Calculated properties

formula & space group & system & theory & cleavage energy [J/m2] \\
\hline
TaGeTe4 & Cmc21 & sheet, 1 layer & rVV10 & 0.44 \\